ZnBe$_5$Te$_6$ (P3m1) / HSE06 with spin-orbit coupling where it matters, over all directions / CBM effective mass 0.44 mₑ